DFT results

Formula & Symmetry & Case & Method & Remark & Result \\
\hline
PdAu4Sn & C2/m & +0.75% biaxial strain in the (010) plane & optB86b-vdW & - & electronic density of states near the Fermi level (within about 0.2 eV) 0.354 states/eV per atom \\
NiAuSn2 & P-3m1 & - & OFR2 & - & electronic density of states near the Fermi level (within about 0.2 eV) 0.441 states/eV per atom; average band velocity magnitude at EF 7.455 10⁵ m/s \\
V2Sn & I4/mmm & +1% biaxial strain in the (100) plane & r2SCAN+SOC & - & electronic density of states near the Fermi level (within about 0.2 eV) 0.631 states/eV per atom; average band velocity magnitude at EF 3.357 10⁵ m/s; strain-induced change in total energy 2.184 meV/atom; ⟨σ∥⟩ (tension positive) 2.267 GPa \\
ZrWGe & P-62m & - & revTPSS & - & electronic density of states near the Fermi level (within about 0.2 eV) 1.062 states/eV per atom \\
Sc2ZrZnCu2Al3 & Amm2 & - & DFT (PBEsol) & doubtful: the average over energy may be far from the value at the Fermi level itself, and can even change the other way & electronic density of states near the Fermi level (within about 0.2 eV) 0.580 states/eV per atom \\
RuPt3 & P4/mmm & - & r2SCAN+SOC & - & electronic density of states near the Fermi level (within about 0.2 eV) 1.185 states/eV per atom; average band velocity magnitude at EF 3.546 10⁵ m/s \\
BaSbAs & Amm2 & at 1.5 GPa & HSE06 hybrid DFT & doubtful & electronic density of states near the Fermi level (within about 0.2 eV) 0.237 states/eV per atom \\
Ga3NAs2 & P3m1 & at 3 GPa & MS-PBEl & - & electronic density of states near the Fermi level (within about 0.2 eV) 0.087 states/eV per atom \\